EAM (force field) predicts that Al₄Ni₂MoTi (space group No. 25) (remark: doubtful: it relaxed to a cell whose proportions differ from the given one's by over 8%) has a softest optical mode frequency at q = 0 (negative if unstable) of 34.59 1/cm.
r²SCAN+rVV10 gives Cr₂Te₂ClI (space group No. 25) a mean atomic volume of 27.3 Å³ per atom.
WC gives WRu2Zn (space group P4/mmm) a B_0 of 257 GPa.
HSE06 gives GaB₂NAs₂ (space group No. 156) a computed band-gap energy of 0.83 eV.
LDA predicts that CuPt₄Ni₃ (space group No. 123) (+3% [001] uniaxial strain, lateral dimensions fixed) has an energy relative to the unstrained structure of 10.23 meV/atom and a uniaxial stress (+ tensile, − compressive) of 8.648 GPa.
MS0 predicts that TlRh₂Nb₂Sb (space group No. 122) has a formation energy of -0.44 eV atom⁻¹.
LDA predicts that Pt₂InYO₇ (space group No. 74) has an effective mass of electrons of 1.99 m_e.
HSE06 gives Cu₆SrF₈ (space group No. 148) a computed smallest valence-to-conduction band gap at the same k-point of 1.957 eV.